Compound	System	Theory	Remark	Ga 2p3/2 core-electron binding energy (CEBE) from the adsorbate-free substrate's vacuum level on a scale anchored to one measured line [eV]
clean a-InGaZnO4 slab	surface Ga atom (bonded to 4 O, and to N of the adsorbate; 2.0 Å below the adsorbate-free surface's top heavy atom) beside intact adsorbed In(NMe2)3, θ = 0.86 nm⁻²	PBEsol ΔSCF on r2SCAN+rVV10 geometries	its lab check passed, but had no case like this; one small patch, and a learned potential made the glass; its calibration, in a metal, may not carry over	1122.92